Q: What does r2SCAN+rVV10 give for a free-standing (001) film of 8 cation layers cut from polar orthorhombic (Pca21) ZrO2 (polar axis c, bare, faces named by its polarization as cut) (remark: this method missed its lab check; the film left that phase as it relaxed, and what it became depends on the search)?
A: The change from the bulk in the spacing between cation layers 7 and 8 (counted from the polarization's positive face) is 4.5 %.